Computed values

1. amorphous Si3N4, reaction Si-N + H2 → Si-H + H-N of one molecule with one Si-N bond, at one 1.74 Å bond picked as typical, with the attacked Si bonded to 4 N, and the leaving N to 3 Si at angles of 109° and 130° to the bond: r2SCAN on r2SCAN+rVV10 geometries (remark: not checked against measurements; a learned potential made the glass) pre-reactive complex energy relative to the separated reactants (free molecule and empty glass) 0.81 eV